Formula; Case; Method; Remark; Result
ring ligand loss from adsorbed Ta(cyclo[CCHCHCHCH])(CO)4 to give Ta(CO)4* and cyclo[CCHCHCHCH]* on the Si termination of TaSi2(10-12); -; rev-vdW-DF2; "this method puts whole depositions too far uphill; the surface itself rearranges"; energy change of the surface reaction, each species adsorbed on its own -0.34 eV
clean W(110); "reaction Si2Cl6 → Si2Cl5* + Cl* at a full inhibitor layer of butanethiol (bound by BuSH → C4H9* + S* + ½ H2; 2.7 per nm²), 1.48 nm² supercell"; rev-vdW-DF2//r2SCAN+rVV10; not checked against measurements; energy change of reaction from isolated reactants to adsorbed products -0.26 eV
the reaction CH3C(CH)(CH3)NH2* → CH3C(C)(CH3)NH2* + H* on Co(0001); -; rev-vdW-DF2; not checked against measurements; energy change of the surface reaction, each species adsorbed on its own -0.26 eV
amorphous SiO2 with 1.4 free OH per nm²; etch step (*O)3Si(OH) + HF(g) + H2O(g) → (*O)2SiF(OH) + *OH + H2O(g) (HF breaking the Si-O back bond, with H2O as the proton's relay), at the Si that starts bonded to O at 1.62, O at 1.63, O at 1.65 and O at 1.66 Å, whose 1.66 Å bond breaks, 1.45 nm² cell; HSE06-D3(BJ)//r2SCAN+rVV10 with a ωB97M-V cluster correction; "not checked against measurements; one patch of a glass that a learned potential made; one site of one small amorphous model; the surface is metastable, as it has a lower form"; reaction energy from separated reactants to adsorbed products -2.61 eV
elementary step CHCHCCHO* + * → CHCHCCO* + H* on Ru(10-15); -; r2SCAN+rVV10//rev-vdW-DF2; not checked against measurements; energy change of the surface reaction, each species adsorbed on its own -0.12 eV
reaction Zr(CH3)* → Zr* + CH3* on Si-terminated ZrSi2(021) (axes c < a < b); -; r2SCAN+rVV10//rev-vdW-DF2; this method puts whole depositions too far uphill; energy change of the surface reaction, each species adsorbed on its own -0.53 eV
decomposition of adsorbed Si3H8 to adsorbed SiH3SiHSiH3 and adsorbed H on silicon-terminated CoSi2(111) with 16.1 preadsorbed silicon atoms per square nanometer; surface cell area 1.12 nm²; optB88-vdW//rev-vdW-DF2; not checked against measurements; energy change of the surface reaction, each species adsorbed on its own -0.97 eV
amorphous SiN:H network in which H makes up 20% of the atoms (Si44N62H26 cell); reaction Si-N + HF → Si-F + H-N of one molecule with one Si-N bond, one site picked for a low TS, d(Si–N) = 1.78 Å, CN(attacked Si) = 4 N, CN(leaving N) = 1 H + 2 Si, angles to the bond at N = 112°, 133°; r2SCAN+rVV10; "this method missed its lab check on reaction energies; the glass is a bond-switching model; the attacked bond doesn't fully break"; overall reaction energy from the free gas molecule and guest-free glass to the product (negative if downhill) -0.73 eV
the reaction H2O* + I* → HI* + OH* on Si-terminated tetragonal WSi2(112); -; rev-vdW-DF2; not checked against measurements; energy change of the surface reaction, each species adsorbed on its own 0.34 eV
elementary step SiHCl* + * → SiCl* + H* on Cu(111); -; RPBE//rev-vdW-DF2; not checked against measurements; energy change of the surface reaction, each species adsorbed on its own -0.11 eV
fluorinated α-Al2O3 (0001) surface with an F coverage of 15.3 nm⁻²; ligand transfer F* + HCOOH → HCOO* + HF, which hands HCOO to a top Al atom (originally bonded to 3 O and 3 F), 1.37 nm² surface cell; ωB97M-V//r2SCAN+rVV10; "not checked against measurements; the ligand ends on another atom"; overall reaction energy, separated reactants to separated products 0.61 eV
elementary step CH2CHCHCH2O* + * → CH2CHCHCHO* + H* on Rh(211); -; r2SCAN+rVV10//rev-vdW-DF2; "not checked against measurements; the slab's lower magnetic state isn't used"; energy change of the surface reaction, each species adsorbed on its own -0.85 eV
CH3CH(CH3)NCH(a) → CH3CH(CH3)N(a) + CH(a), NiAl(110), Al/Ni termination; -; RPBE//rev-vdW-DF2; not checked against measurements; energy change of the surface reaction, each species adsorbed on its own -0.16 eV
reaction Ir(Me-amd)* + H* → Ir* + HMe-amd* on Ir(111); HMe-amd: N,N'-dimethylacetamidine, Me-amd: N,N'-dimethylacetamidinate; RPBE//rev-vdW-DF2; this method puts whole depositions too far uphill; energy change of the surface reaction, each species adsorbed on its own 1.26 eV
amorphous Ta2O5 surface bearing 4.7 OH groups per nm²; "reaction [C4H9S]* + Hf(NMe2)4 → NMe2* + [C4H9S]Hf(NMe2)3 (Hf(NMe2)4 = tetrakis(dimethylamido)hafnium) at a full inhibitor layer of butanethiol (bound by BuSH + OH* → C4H9S* + H2O; 3.1 per nm²), less one molecule per cell,, 1.27 nm² supercell"; rev-vdW-DF2//r2SCAN+rVV10; "not checked against measurements; one patch of a glass that a learned potential made; the slab has a lower form"; "energy change of reaction from isolated reactants to adsorbed products -1.20 eV; overall reaction energy, separated reactants to separated products -0.26 eV"
the reaction Mo(NH)F* → MoNF* + H* on Mo/N-terminated β-Mo2N(001); -; r2SCAN+rVV10//rev-vdW-DF2; this method puts whole depositions too far uphill; energy change of the surface reaction, each species adsorbed on its own 0.20 eV